compound & case & method & remark & principal titanium-47 hyperfine parameter closest to zero [MHz] & intermediate-magnitude principal value of the ⁴⁷Ti hyperfine tensor [MHz] & ⁴⁷Ti principal hyperfine coupling constant (largest in magnitude) [MHz] & core-polarization contribution to the ⁴⁷Ti isotropic hyperfine coupling [MHz] \\
\hline
anatase titanium dioxide & nickel dopant on a titanium site, charge +1, spin 1/2, about Cs symmetry, nucleus: Ti with 6 O at 1.81 to 2.17 Å, 2.17 Å from the atom with the most spin & HSE06 & hardly checked against measurements for such a metal; a lower, rearranged state exists & 2.03 & 2.15 & 2.54 & -0.73 \\